Within r2SCAN+rVV10, NaCuUTe3 (space group #63) is found to have a magnitude of the Cu quadrupole coupling constant of 2.26 MHz and a highest Cu NQR frequency of 1.17 MHz. Mg2Ir2B (space group #65) was studied in r²SCAN, where its magnitude of the B quadrupole coupling constant equals 2.09 MHz and its highest B NQR frequency equals 1.06 MHz.